Simulation summary

With HSE06 hybrid DFT, we obtain for the Be<sub>Ga</sub>-As<sub>Ga</sub> complex in GaAs (charge state 0, total spin 1/2, point group approx. Cs) a total arsenic spin population of 0.85 electrons, a total beryllium spin population of 0.01 electrons and a total gallium spin population of 0.14 electrons.